DFT results

## Fe<sub>2</sub>InTi (P4/mmm), moments aligned ↑↑↓↓
WC results
remark: doubtful: it includes the strain energy of another functional's geometry
energy referenced to the calculation started from parallel spins: 7.466 meV per Fe atom

## cubic Mn₄C (No. 221)
r2SCAN results
total magnetic moment per atom: 2.5 μB per atom